amorphous SiO2 with a surface OH density of 4.1 nm⁻², band of the antisymmetric Mo-Cl stretch of Cl bonded to Mo (one mode per cell) at the reacting site after the step O-H* + (O)2MoCl3* → (O)3MoCl2* + HCl (earlier: MoCl5 binds at O-H and loses Cl as HCl, then the grafted group loses Cl as HCl to another O-H), 1.5 nm² per periodic cell | rev-vdW-DF2 (remark: not checked against measurements; one small patch, and a learned potential made the glass; the product may have lower forms; less sure, as it couples to atoms that were held) | absolute IR intensity A per cell (E-field perpendicular to the surface) 11 km/mol